Computed values

r2SCAN meta-GGA predicts that Au3Cu5Sn8 (P-3m1) has an a of 4.226 Å and a unit-cell edge length c of 20.82 Å. DFT (PBEsol) predicts that a neutral missing Sr atom (v_{Sr}) (9-fold site) in BaSr3Pd (I4mm) (25-atom host supercell, chemical potentials taken from the elemental phases) has a formation enthalpy of 1.28 eV. HSE06 hybrid DFT predicts that a SnGe2(100) slab (I-4m2) (8.4-Å-thick slab passivated with hydrogen) (remark: doubtful: it includes the strain energy of another functional's geometry) has a γ (relative to bulk and molecular H2) of 0.335 J m⁻². HSE06 hybrid DFT predicts that Ba2ZnGa3Al4 (C222) has a D(E) averaged from about 0.4 eV below to about 0.4 eV above E_F of 0.248 states/eV per atom. r2SCAN meta-GGA gives an In5N2As2Sb(11-20) slab (R3m) (thickness t = 4.0 Å) an average nearest-neighbour interatomic distance of 2.303 Å, a slab thickness between the outermost nuclei of 3.568 Å and a minimum distance between any two atoms of 2.075 Å. r2SCAN meta-GGA gives ZrNbNi2Ge4 (P4mm) an a of 3.710 Å, a unit-cell edge length c of 9.003 Å, a calculated density of 7.935 g/cm3, an average nearest-neighbour interatomic distance of 2.533 Å and an average distance between Nb and its 12 nearest neighbours of 2.831 Å. r2SCAN meta-GGA predicts that L12 TiIr3 (Pm-3m) has a D(E) averaged from about 0.4 eV below to about 0.4 eV above E_F of 0.699 states/eV per atom. HSE06 hybrid DFT gives a substitutional Ga impurity at the B site (Ga_{B}) in CuBSSe (I212121) (1 in every 10 substituted) a theoretical largest energy gap near the Fermi level of 2.655 eV and a theoretical ε(lowest unoccupied) − ε(highest occupied) of 2.655 eV. r2SCAN+rVV10 gives a substitutional Cr impurity at the Mg site (Cr_{Mg}) (4-fold site) in Mg2SiO4 (Cmc21) (1 in every 12 substituted) a total magnetization of the cell of 4 μB and a maximum local spin moment of 3.226 μB. DFT (PBEsol) predicts that a TiNb(001) slab (P4/nmm) (thickness t = 12.9 Å) has a D(E) averaged from about 0.2 eV below to about 0.2 eV above E_F of 1.438 states/eV per atom. r2SCAN+SOC gives a neutral Sb vacancy (4-fold site) in Ba2ScPd4Sb3 (P-4m2) (30-atom cell, from the pure elements) (remark: doubtful: it includes the strain energy of another functional's geometry) a formation enthalpy of 4.02 eV. HSE06+D3(BJ) predicts that ordered GeS1.5Se0.5 (Cm) has a theoretical largest energy gap near the Fermi level of 2.546 eV and a theoretical ε(lowest unoccupied) − ε(highest occupied) of 2.546 eV. r2SCAN meta-GGA gives CaAuAs (P-6m2) a formation energy from the elements of -0.96 eV atom⁻¹. HSE06 hybrid DFT gives a substitutional Zn impurity at the Nb site (Zn_{Nb}) (5-fold site) in tetragonal Nb4N3 (1 in every 20 substituted) a D(E) averaged from about 0.4 eV below to about 0.4 eV above E_F of 0.303 states/eV per atom. SevenNet-l3i5 (machine-learned potential) gives a substitutional Cl impurity at the O site (Cl_{O}) (site 1 of 4) in BaNb7O9 (P4/mmm) (1 in every 18 substituted) a substitution energy of 2.31 eV. rVV10 gives CrGaSe3 (P21/m) a formation energy from the elements of -0.46 eV atom⁻¹. r2SCAN meta-GGA gives HfTi2Ge2 (P4/mbm) a D(E) averaged from about 0.2 eV below to about 0.2 eV above E_F of 0.708 states/eV per atom. PBEsol+D3 predicts that the (100) surface of Zn4STe3 (I-42m) (8.8 Å film) has an ionization energy of 4.59 eV. vdW-DF3-opt2 predicts that neutral antisite Ru on the Te sublattice (Ru_{Te}) (3-fold site) in Ru3Te8 (R-3) (33-atom supercell, Ru-rich conditions) (remark: doubtful: it includes the strain energy of another functional's geometry) has a formation enthalpy of 2.86 eV. rVV10 gives In7NiSe8 (P3m1) (close pair) (remark: doubtful: the moment doesn't fit the electron count, so bands are partly filled on this k-mesh) a total magnetization of the cell of 3.178 μB and a maximum local spin moment of 1.081 μB. r2SCAN meta-GGA gives a thin (001)-oriented layer of PtCu4 (thickness ≈ 7 Å) a D(E) averaged from about 0.2 eV below to about 0.2 eV above E_F of 0.325 states/eV per atom. r2SCAN+SOC predicts that Pd3Te4 (C2/m) has a D(E) averaged from about 0.4 eV below to about 0.4 eV above E_F of 0.493 states/eV per atom. r2SCAN meta-GGA predicts that CsTl2NbTe3Se (Cm) has a hole effective mass (harmonic mean over directions) of 0.536 m_0 and an alloy formation enthalpy from the I-42m parent compounds CsTl2NbTe4 and CsTl2NbSe4 of -2.446 meV/atom. HSE06+D3(BJ) gives Ge substituting for Ga (site 3 of 3) in InGa3Te4 (P63mc) (1 in 18) a theoretical largest energy gap near the Fermi level of 0.400 eV and a theoretical ε(lowest unoccupied) − ε(highest occupied) of 0.000 eV. DFT (PBEsol) predicts that a thin (111)-oriented layer of Mn3Sb (~9 Å thick, outermost Mn replaced by Fe) has an average nearest-neighbour interatomic distance of 2.514 Å, a thickness excluding van der Waals radii of 6.957 Å and a d_NN between a substituted site and the rest of the film of 2.507 Å. r2SCAN meta-GGA predicts that a neutral N vacancy (next to 1 Al) in In4Al2N5As (Cm) (36-atom cell, from the pure elements) has a formation enthalpy of 2.55 eV. HSE06 hybrid DFT gives a substitutional Ag impurity at the Zn site (Ag_{Zn}) in Sc4ZrZn (P4/mmm) (1 in every 4 substituted) a D(E) averaged from about 0.4 eV below to about 0.4 eV above E_F of 0.873 states/eV per atom. optB88-vdW gives Mg3Lu3Ir2Au (P-62m) a theoretical bandgap of 0.00 eV. r2SCAN meta-GGA gives a substitutional Cu impurity at the Si site (Cu_{Si}) in eulytite (Bi4Si3O12) (1 in every 6 substituted) an average nearest-neighbor distance at the 4-coordinate dopant site of 1.820 Å and a relative variation of the volume per atom of -1.023 %. DFT (PBEsol) gives the (10-10) surface of U4ReOsAl6 (P-3m1) (13.6 Å film) an electron work function of 3.73 eV. DFT (PBEsol) predicts that Hf2CoSi2 (C2/m) has a D(E) averaged from about 0.2 eV below to about 0.2 eV above E_F of 0.630 states/eV per atom, a Hill shear modulus of 102.5 GPa, a Young's modulus (Voigt–Reuss–Hill average) of 258.5 GPa, a ν_VRH of 0.261, a longitudinal sound speed in the polycrystalline material of 5.535 km/s and a transverse sound velocity v_t of the polycrystalline aggregate of 3.148 km/s. HSE06 hybrid DFT gives Sc2In2S (R-3m) (remark: doubtful: it includes the strain energy of another functional's geometry) a formation energy from the elements of -1.00 eV atom⁻¹.